First-principles data

ordered Mg₀.₅Zn₀.₅O(112̄0) slab (space group P3m1, No. 156), 8.2 Å thin film
functional: revPBE
ionization potential: 5.58 eV

HfO₃Zn (space group R3c, No. 161)
functional: DFT-PBEsol
elastic constant C33: 258.9 GPa
elastic constant C44: 80.14 GPa
Poisson's ratio (Hill average): 0.316
longitudinal speed of sound in a polycrystal: 5.891 km/s
transverse speed of sound in a polycrystal: 3.056 km/s
elastic Debye temperature: 452.3 K

Br₂Cl₄Rb₂Sn (space group I4/mmm, No. 139)
functional: DFT-PBEsol
mean electronic relative permittivity: 3.159
long-wavelength refractive index (mean over directions): 1.777

ordered Sn₀.₁₂₅Ge₀.₈₇₅ (space group R3m, No. 160)
functional: DFT-r2SCAN
lattice constant a: 4.097 Å
lattice constant c: 40.20 Å

rock-salt zinc oxide (space group Fm3̄m, No. 225)
functional: HSE06@PBE
calculated widest gap near the Fermi level: 2.385 eV
calculated gap between filled and empty levels: 2.385 eV
lab value: ZnO (P63mc): band gap = 3.4 eV (0 K)

Li₅Sn₂(0001) slab (space group R3̄m, No. 166), 6.6 Å thin film
functional: DFT-r2SCAN
remark: doubtful: it includes the strain energy of another functional's geometry
surface energy: 0.73 J/m²

PdSi₆Sr₂Zn (space group Cm, No. 8)
functional: DFT-PBE
calculated band gap: 0.00 eV

Al₂GaP₃(112̄0) slab (space group P3m1, No. 156), 5.8 Å thin film
functional: DFT-PBEsol
ionization potential: 5.49 eV